Computed values

Within transition-state theory on r²SCAN+rVV10, MoO2Cl2 adsorbed on a full inhibitor layer of acetic acid (bound by AcOH → C2H3O2* + ½ H2; 7.4 per nm²) on clean tungsten (110) surface (1.48 nm² cell, gas at 10 Pa) (remark: not checked against measurements; the adsorbed precursor is ionized, so this holds only at about one per cell; with estimated vibrations) is found to have a common logarithm of the fraction of sites occupied by the intact molecule at equilibrium at 400 °C, disregarding reactions of -7.2. Within transition-state theory on rev-vdW-DF2//r²SCAN+rVV10, (benzene)(1,3-cyclohexadiene)ruthenium adsorbed on a full inhibitor layer of (dimethylamino)trimethylsilane (bound by SiMe3(NMe2) + H* → SiC3H9* + C2H7N; 0.7 per nm²) on methyl-functionalized amorphous SiO₂ (model of SiOCH) with 2.8 Si-CH₃/nm² and 1.4 OH/nm² (1.45 nm² cell, gas at 10 Pa) (remark: not checked against measurements; one patch of a glass that a learned potential made; the slab may have a lower form; with estimated vibrations) is found to have a common logarithm of the fraction of sites occupied by the intact molecule at equilibrium at 250 °C, disregarding reactions of -9.3. Tricarbonyl(trimethylenemethane)ruthenium adsorbed on a full inhibitor layer of CF3COOH (bound by CF3COOH + NH2* → C2O2F3* + NH3; 3.4 per nm²), less one molecule per cell, on amorphous Si₃N₄ with 4.3×10¹⁴ cm⁻² NH₂ and 4.3×10¹⁴ cm⁻² NH (1.16 nm² cell, gas at 10 Pa) was studied in transition-state theory on r²SCAN+rVV10 (remark: not checked against measurements; one patch of a glass that a learned potential made; the slab has a lower form; with estimated vibrations), where its common logarithm of the fraction of sites occupied by the intact molecule at equilibrium at 250 °C, disregarding reactions equals -7.0. Within transition-state theory on rev-vdW-DF2//r²SCAN+rVV10, H2O adsorbed on a full inhibitor layer of aniline (bound by aniline → C6H6N* + ½ H2; 1.9 per nm²) on clean ruthenium (0001) surface (1.57 nm² cell, gas at 10 Pa) (remark: r2SCAN+rVV10 missed its lab check on layers' densities and losses) is found to have a common logarithm of the fraction of sites occupied by the intact molecule at equilibrium at 250 °C, disregarding reactions of -4.9. Within transition-state theory on optB88-vdW//r²SCAN+rVV10, bis(ethylcyclopentadienyl)ruthenium adsorbed on a full inhibitor layer of acetylacetone (enol) (bound by Hacac + OH* → C5H7O2* + H2O; 3.6 per nm²) on a-Al₂O₃ (7.2 OH/nm²) (1.11 nm² cell, gas at 10 Pa) (remark: not checked against measurements; crowded by its periodic images; one patch of a glass that a learned potential made; the slab has a lower form; with estimated vibrations) is found to have a common logarithm of the fraction of sites occupied by the intact molecule at equilibrium at 250 °C, disregarding reactions of -6.0.